## hexagonal Be2C (No. 194)
r2SCANh results
net moment: 0.0 μB per atom

## CsWTcO5F (Imma)
r2SCAN+U results
net moment: 0.0 μB per atom

## ScCrC2 (P63/mmc)
r2SCAN results
net moment: 0.0 μB per atom

## monoclinic MgAl2Se4 (No. 6)
r2SCANh results
net moment: 0.0 μB per atom

## monoclinic HfGe4Bi5 (No. 6)
r2SCAN+rVV10 results
net moment: 0.0 μB per atom

## monoclinic SnNbO3F (No. 9)
HSE06 results
net moment: 0.0 μB per atom

## monoclinic Mn3AlAs3 (No. 8)
r2SCAN+rVV10 results
remark: the magnetic order is undecided
net moment: 0.2 μB per atom

## monoclinic Mn2VO6 (No. 14)
r2SCAN+U results
net moment: 0.0 μB per atom

## triclinic Cs3CoFe3O8 (No. 1)
HSE06 results
net moment: 0.0 μB per atom

## monoclinic Li4O (No. 11)
r2SCAN results
net moment: 0.0 μB per atom

## triclinic Ta2WO7 (No. 2)
r2SCAN+rVV10 results
net moment: 0.0 μB per atom

## orthorhombic MgRu2Se5 (No. 36)
r2SCAN+rVV10 results
net moment: 0.0 μB per atom

## cubic BaV2F12 (No. 203)
HSE06 results
net moment: 0.0 μB per atom

## hexagonal CsRbTe (No. 189)
PBEsol results
net moment: 0.0 μB per atom

## MnPtS4 (Imma)
r2SCAN results
net moment: 0.0 μB per atom

## tetragonal NaSrTiRuO6 (No. 82)
r2SCAN results
net moment: 0.0 μB per atom